- conversion of surface-bound cyclo[CCHCH(O)CHCH] to cyclo[CCCHCH(O)CH] by O adatoms, with OH* as co-product, on Ir(100): rev-vdW-DF2 (remark: this method missed its lab check) Ea relative to separately adsorbed reactants 1.17 eV
- reaction of adsorbed RhCl(PF3)2 with adsorbed BH2 to form adsorbed Rh(PF3)2 and BH2Cl on Rh(100): optB88-vdW//rev-vdW-DF2 (remark: the same calculation in rev-vdW-DF2 missed its lab check; a bond is so stretched that an adsorbate may be little more than its pieces; only an estimate, as no saddle converged; further bonds break past the saddle; the top lies below the separated reactants or products) Ea relative to separately adsorbed reactants 0.60 eV